Simulation summary

- wurtzite-type AlN with scandium substituted on 16.7% of the cation sites, (0001) thin film under 0% biaxial strain, one quasirandom Al40Sc8N48 supercell, monodomain state: r2SCAN+rVV10 (remark: not checked against measurements) piezoelectric coefficient e33 1.99 C m⁻², piezoelectric coefficient e31 -0.69 C m⁻², piezoelectric coefficient e15 -0.29 C m⁻², effective thin-film piezoelectric coefficient e31,f -1.56 C m⁻²
- 4H-SiC (P63mc), interstitial O next to interstitial O, 4H polytype, charge 0, Cs symmetry, atom: the defect's O with the longer distance to its nearest C, with 1 C and 2 Si as neighbours: r2SCAN meta-GGA single-atom spring constant k_max along the stiffest direction with all other atoms clamped 51.1 eV/Å², intermediate principal value of the onsite force-constant tensor Φ_ii (all other atoms clamped) 19.8 eV/Å², on-site force constant along the softest direction (all other atoms fixed) 5.10 eV/Å²
- loss of Cl⁻ from SbCl4 on gas-phase electron attachment to leave neutral SbCl3: PBE0-D3(BJ)//ωB97X-D3(BJ) (remark: not checked against measurements) minimum energy thermochemically required for the reaction at 0 K -2.50 eV
- gas-phase ion-pair formation e⁻ + Ta(NtBu)(NMe2) → Ta(NtBu)⁺ + NMe2⁻ + e⁻: ωB97M-V//ωB97X-D3(BJ) (remark: not checked against measurements; a ground state's spin is unsure; spin-contaminated) minimum energy thermochemically required for the reaction at 0 K 10.08 eV
- Al3Y (P6_3/mmc), Al_i: LAK + defect scattering theory (remark: not checked against measurements; another form has nearly the same energy) Δρ_0,avg/c in the dilute limit 20.7 μΩ cm per at.%
- one V atom on free-standing monolayer 1H-NbS2 with one S vacancy in the upper face: rev-vdW-DF2 (remark: the same calculation in r2SCAN+rVV10 missed its lab check) E_sheet + E_free atom − E_sheet+atom at the most stable site 5.27 eV, energy of the transition state for crossing the sheet, with the free atom as zero -3.42 eV, adsorption energy at the most stable site relative to bulk V, negative if more stable than the bulk 0.29 eV, E_f of the penetration transition state (μ_V = bulk V) 2.14 eV, energy of the most strongly bound site measured from the adatom state on the pristine sheet 0.64 eV, energy relative to an adatom on the pristine sheet at the transition state for passing through 2.49 eV
- the reaction SiBr2I* → SiBrI* + Br* on Si-terminated tetragonal MoSi2(112): harmonic transition-state theory on r2SCAN+rVV10//rev-vdW-DF2 (remark: the same calculation in rev-vdW-DF2 missed its lab check on barriers; the saddle has no imaginary mode on a rigid slab) log10 of the forward rate constant in s⁻¹ at 200 °C 11.1, log10 of the forward rate constant in s⁻¹ at 300 °C 11.4, log10 of the forward rate constant in s⁻¹ at 400 °C 11.5, log10 of the reverse rate coefficient in s⁻¹ per surface site at 300 °C, for unit coverages of the reacting species 6.9
- near-interfacial V_O in an amorphous La2O3/HfO2 bilayer, both layers amorphous, 0.5 Å into the amorphous La2O3 from interface 1, total charge +1, reaction: H in the O vacancy → the vacancy + H on a nearby anion: r2SCAN meta-GGA (remark: one path at one site in one model; may include a change elsewhere in the stack; a lower spin state wasn't relaxed; only H's modes are counted, with one too many at the saddle; not checked against measurements) ZPE correction to the forward barrier (H) 0.007 eV, ΔZPE of the forward barrier for D 0.005 eV, zero-point contribution to the barrier of the back reaction with hydrogen -0.124 eV, ΔE_ZPE,rev (D) -0.087 eV, change in reaction energy due to zero-point energy, for hydrogen 0.131 eV, change in reaction energy due to zero-point energy, deuterated 0.093 eV
- amorphous HfO2 with 6.7 OH per nm², tetrakis(tert-butoxo)hafnium adsorbed on a full inhibitor layer of ethanol (bound by EtOH + OH* → C2H5O* + H2O; 5.9 per nm²), 1.19 nm² cell, gas at 10 Pa: transition-state theory on HSE06-D3(BJ)//r2SCAN+rVV10 (remark: not checked against measurements; crowded by its periodic images; one patch of a glass that a learned potential made; with estimated vibrations) log10 θ_eq of the intact molecule at 250 °C, neglecting reactions -7.3
- alpha-quartz SiO2 (P3_221), Cr_i: HSE06 hybrid DFT (remark: a lower state may be missing; less sure for a partly filled d or f shell; the carriers may be the host's own; a charge may not be stable; the host's gap may be too narrow; this method missed its lab check) ε(2+/3+) − E_v 0.30 eV, E_c − ε(2+/3+) 7.52 eV
- interstitial hydrogen in amorphous indium gallium zinc oxide (In:Ga:Zn = 10:1:1), S4 (177-atom structural model): HISS (remark: a learned potential made the glass; not checked against measurements) thermodynamic transition level (+1/-1) below E_C (most favorable site per charge state, only hydride configurations at q = -1) -0.74 eV, (+1/-1) charge transition level below the conduction band minimum, between the most stable site of each charge state -0.71 eV
- Hf2CuSi4 (Cmcm), r2SCAN-relaxed structure, c < a < b: HSE06 hybrid DFT mean Fermi velocity v_F 6.97 ×10⁵ m/s
- TaN (P-62m), Cl migration by the interstitial mechanism, at rest Cl takes a site of N and pushes that atom out, in the fastest direction, nearly isotropic: r2SCAN+rVV10 + harmonic transition-state theory on rescaled r2SCAN geometries and vibrations (remark: not checked against measurements; the small cell strains the interstitial, raising its energy; the small cell strains the saddle, raising its energy; one saddle of the network is mostly a move of host atoms, with an assumed prefactor; a lower path may have been missed; most of the impurity would be trapped at vacancies, so a measured diffusivity would be lower) log10 of the diffusion coefficient in m²/s at 100 °C -63.6, log10 of the diffusion coefficient in m²/s at 400 °C -38.0, log10 of the diffusion coefficient in m²/s at 800 °C -26.1, Arrhenius activation energy E_a of diffusion at 400 °C 4.25 eV, log10 D_0 (D_0 in m²/s, T = 400 °C) -6.2
- Al–I bond-breaking step Al[MeC(NMe)2]I2* → Al[MeC(NMe)2]I* + I* on NiAl(110) (mixed Al/Ni termination), Me-amd: N,N'-dimethylacetamidinate: harmonic transition-state theory on RPBE//rev-vdW-DF2 (remark: an earlier saddle may be higher) log10 of the reverse rate coefficient in s⁻¹ per surface site at 300 °C, for unit coverages of the reacting species 6.7, log10 of the reactive uptake coefficient per gas-surface collision at T = 300 °C -10.2
- Pt5SiSb (P4/mmm), r2SCAN structure: HSE06 hybrid DFT resistivity–mean free path product for transport along a, constant-λ approximation 21.1 ×10⁻¹⁶ Ω m², ρ₀λ product along c (constant mean free path approximation) 11.8 ×10⁻¹⁶ Ω m², resistivity times electron mean free path (same λ for all states, from the directional mean of the conductivity) 16.7 ×10⁻¹⁶ Ω m²
- gaseous MgH(NHMe)⁺, doublet, cation of: hydrido(methylamido)magnesium: ωB97X-D3(BJ) Hirshfeld charge on Mg 0.80 e, Hirshfeld charge of the lone H atom attached to the central Mg atom -0.18 e, Hirshfeld charge on the methylamido ligand 0.38 e, Hirshfeld atomic spin population of magnesium 0.04, Hirshfeld spin population on the terminal H atom bonded to the central Mg 0.00, Hirshfeld spin population on the methylamido ligand 0.97